HfTaS2Se2 in Cm, no. 8
functional: r2SCAN+rVV10
mean bond length at the S site for 3-fold coordination: 2.505 Å

In2SeSH2 in Pm, 2 + 2 superlattice
functional: HSE06+D3
mean bond length at the S site for 3-fold coordination: 2.534 Å
mean bond length at the Se site for 3-fold coordination: 2.620 Å

HfTaTeSSe2 in Pm, no. 6, 2/2 superlattice
functional: r2SCAN+rVV10
mean bond length at the S site for 3-fold coordination: 2.522 Å
mean bond length at the Te site for 3-fold coordination: 2.823 Å